Simulation summary

At the r2SCAN+rVV10 level, the reaction Al-O + NH3 → Al-NH2 + H-O of one molecule with one Al-O bond in a-LaAlO$_{3}$ (at one 1.78 Å bond picked for a low transition state, with the attacked Al bonded to 4 O, and the leaving O to 2 Al and 2 La at angles of 99°, 109° and 136° to the bond, with the molecule beside it, before it reacts) (remark: a learned potential made the glass; other bonds change too) shows a distance from the attacked Al to the leaving O of 3.26 Å, a distance from the attacked Al to the molecule's N of 2.10 Å, a distance from the molecule's N to the transferred H of 1.04 Å and a distance from the leaving O to the transferred H of 1.94 Å.